Ag3Al5 in Amm2 by r2SCAN => electrons per atom (filled shells, Ag 4d) 9.7, band centre from the Fermi level (filled shells, Ag 4d) -5.92 eV, electrons per atom (filled shells, Al 3p) 2.3, band centre from the Fermi level (filled shells, Al 3p) -4.37 eV
triclinic C22H28Cl6O2Sn2 in P-1, triclinic by r2SCAN+rVV10 => electrons per atom (filled shells, C 2p) 2.9, band centre from the valence band top (filled shells, C 2p) -4.74 eV, electrons per atom (filled shells, O 2p) 4.4, band centre from the valence band top (filled shells, O 2p) -4.72 eV, electrons per atom (filled shells, Cl 3p) 5.4, band centre from the valence band top (filled shells, Cl 3p) -2.51 eV
orthorhombic Y5Rh2Te2 in Cmce, orthorhombic by r2SCAN+rVV10 => electrons per atom (filled shells, Y 4d) 2.0, band centre from the Fermi level (filled shells, Y 4d) -2.38 eV, electrons per atom (filled shells, Rh 4d) 8.4, band centre from the Fermi level (filled shells, Rh 4d) -2.54 eV, electrons per atom (filled shells, Te 5s) 1.7, band centre from the Fermi level (filled shells, Te 5s) -12.31 eV
PtAg2Au6 in C2/m by r2SCAN => electrons per atom (filled shells, Pt 5d) 9.3, band centre from the Fermi level (filled shells, Pt 5d) -2.34 eV, electrons per atom (filled shells, Ag 4d) 9.8, band centre from the Fermi level (filled shells, Ag 4d) -4.57 eV, electrons per atom (filled shells, Au 5d) 9.8, band centre from the Fermi level (filled shells, Au 5d) -4.26 eV
NiSc7Br12 in R-3 by r2SCAN+rVV10 => electrons per atom (filled shells, Ni 3d) 8.6, band centre from the valence band top (filled shells, Ni 3d) -2.98 eV, electrons per atom (filled shells, Sc 3d) 1.7, band centre from the valence band top (filled shells, Sc 3d) -2.82 eV, electrons per atom (filled shells, Br 4p) 5.4, band centre from the valence band top (filled shells, Br 4p) -5.16 eV
Laves phase RbBi2 by r2SCAN+rVV10 => electrons per atom (filled shells, Rb 4p) 6.0, band centre from the Fermi level (filled shells, Rb 4p) -12.32 eV, electrons per atom (filled shells, Bi 6s) 1.9, band centre from the Fermi level (filled shells, Bi 6s) -10.66 eV, electrons per atom (filled shells, Bi 6p) 3.4, band centre from the Fermi level (filled shells, Bi 6p) -2.32 eV
tetragonal Tl5AuCl4 in I4/m, tetragonal by r2SCAN+rVV10 => electrons per atom (filled shells, Tl 6s) 1.9, band centre from the valence band top (filled shells, Tl 6s) -4.75 eV, electrons per atom (filled shells, Tl 6p) 0.9, electrons per atom (filled shells, Au 5d) 9.7, band centre from the valence band top (filled shells, Au 5d) -3.54 eV, electrons per atom (filled shells, Cl 3p) 5.4
LiBF4·H2O in Pnna by r2SCAN => electrons per atom (filled shells, F 2p) 5.6, band centre from the valence band top (filled shells, F 2p) -2.71 eV